formula	space group	expt.	method	result
CaLa7	Fm-3m	-	r2SCAN	ΔE_f 0.03 eV atom⁻¹
Ti2AuZn2	P4/mbm	-	r2SCAN	mean Bader basin volume V_Bader of Ti 11.4 Å3; mean Bader basin volume V_Bader of Au 24.2 Å3; mean Bader basin volume V_Bader of Zn 15.9 Å3
Sc6GeAs2S3	C2/m	-	r2SCAN	unscreened Drude plasma frequency ħω_p 4.25 eV; minimum Drude plasma frequency over polarization directions 4.19 eV; lowest plasmon energy 18.09 eV; opaque-surface solar absorptance α_sol 59 %; T_lum (film thickness 10 nm) 41 %; hyperbolic spectral bandwidth Δ(ħω) 0.00 eV
MnZr3Se6	R-3	-	r2SCAN	relative change in magnetic moment per unit volumetric strain, (dM/M)/(dV/V) 0.43; hydrostatic bulk modulus 51.2 GPa
Rb2NaMnO4	P2_1/m	-	r²SCAN+U	average spin moment per Mn atom including induced moments 2 μ_B
Pt3Si	P4/mbm	Pt3Si (phase not stated): density 17.549 g/cm³ (X-ray)	r2SCAN	shear modulus G 75.9 GPa; E 206 GPa; ν 0.36; mass density 17.3 g/cm³; hydrostatic bulk modulus 236 GPa; universal anisotropic index 0.36
BaSrCrO4	P2_1/m	-	r²SCAN+U	stiffness coefficient c44 18.2 GPa; stiffness coefficient c55 36.4 GPa; stiffness coefficient c66 5.9 GPa; stiffness coefficient c15 -25.1 GPa; stiffness coefficient c25 -1.7 GPa; stiffness coefficient c35 -5.1 GPa
TaNbPt	Fmm2	-	r2SCAN	shortest Ta–Pt distance 2.78 Å; shortest Nb–Nb distance 2.81 Å
WRh5Ir4	P1	-	r2SCAN	mean Bader basin volume V_Bader of W 12.4 Å3; mean Bader basin volume V_Bader of Rh 13.6 Å3; mean Bader basin volume V_Bader of Ir 15.1 Å3
NaCu6Se4	R-3m	-	r2SCAN	wavelength at the reflectance minimum 450 nm; R_min at the reflectivity dip 21 %
MoCrNi6	Fmmm	-	r2SCAN	density of states at the Fermi level 0.89 per eV per atom
La8As3PS4	R-3m	-	r²SCAN+rVV10	interband part of Im ε(ω) at a photon energy of 3 eV 5.4; interband part of Im ε(ω) at a photon energy of 5 eV 6.9
LiBi3O4I2	Amm2	-	r2SCAN	electron occupation of the 5p subshell per iodine atom 5.5; barycentre of the filled part of the I 5p band referenced to the valence band edge E_v -1.47 eV
La2Ru3Al	P6_3/mmc	-	r2SCAN	ΔE_f -0.31 eV atom⁻¹
Mn14FeGa	Cmmm	-	r2SCAN	electron occupation of the 4p subshell per gallium atom 3.1; band center ε_4p − E_F of occupied Ga states -3.50 eV
Gd2RuO6	C2/c	-	r2SCAN	valence-band separation E_v1 − E_v2 within the VBM spin channel 0.01 eV